beryllium telluride (BeTe) (F4̄3m), in tension along [110], other stresses relaxed by DFT-PBEsol (remark: not checked against measurements) => engineering strain corresponding to the ideal tensile strength 27.5 %
carborundum (SiC) (P6₃mc), 6H polytype, in tension along [10-10], other stresses relaxed by RPBE (remark: not checked against measurements) => engineering strain corresponding to the ideal tensile strength 17.5 %
common salt (NaCl) (Fm3̄m), in tension along [111], other stresses relaxed by DFT-r2SCAN (remark: not checked against measurements; in r2SCAN an instability sets in before the peak) => engineering strain corresponding to the ideal tensile strength 52.5 %
trinickel aluminide (Ni₃Al) (Pm3̄m), L12 structure, in tension along [110], other stresses relaxed by DFT-r2SCAN (remark: not checked against measurements) => engineering strain corresponding to the ideal tensile strength 8.4 %
cadmium(II) selenide (CdSe) (F4̄3m), in tension along [111], other stresses relaxed by DFT-PBEsol (remark: not checked against measurements) => engineering strain corresponding to the ideal tensile strength 16.9 %
Ti₂AlC (P6₃/mmc), MAX-phase structure, in tension along [10-10], other stresses relaxed by RPBE (remark: not checked against measurements; in r2SCAN an instability sets in before the peak) => engineering strain corresponding to the ideal tensile strength 20 %
calcia (CaO) (Fm3̄m), in tension along [111], other stresses relaxed by DFT-PBEsol (remark: not checked against measurements; in r2SCAN an instability sets in before the peak) => engineering strain corresponding to the ideal tensile strength 42.5 %
CuZn (Pm3̄m), in tension along [100], other stresses relaxed by DFT-r2SCAN (remark: not checked against measurements; so low a stress is rough, and there may be a later peak) => engineering strain corresponding to the ideal tensile strength 3.8 %